When Cd3SSe2 [P31m, No. 157] is calculated with HSE, the calculated bandgap is 1.7 eV.
When GaAlBP3 [P3m1] (-0.75% biaxial strain in the (0001) plane) is calculated with DSH, the calculated minimum direct band gap is 1.962 eV.
When ε-TaN [P-62m, No. 189] (-0.8% biaxial strain in the (0001) plane) is calculated with PET-OMat-S (machine-learned potential), the strain energy is 3.009 meV/atom and the average in-plane stress (tensile positive) is -5.299 GPa.
When Y2CN2O2 [P63/mmc] (+2.25% uniaxial strain along [0001]) is calculated with HSE06+BSE, the lowest direct exciton binding energy is 0.748 eV and the index of refraction at 589 nm (excitons included) is 2.051.